Simulation summary

a-InGaZnO4 obtained at a quenching rate of 3 K ps⁻¹, Ga atom (bonded to 5 O; to 4 O without the defect; 2.34 Å from the defect) at interstitial H (charge +1; as a hydroxyl; nearest metals Ga at 2.3 Å, Ga at 2.7 Å, In at 2.8 Å, Zn at 2.9 Å and In at 3.0 Å) by LAK on r2SCAN geometries (remark: such values missed their lab check; a learned potential made the glass; includes a lasting rearrangement of the glass) => ⁷¹Ga quadrupole coupling constant (C_Q) -16.8 MHz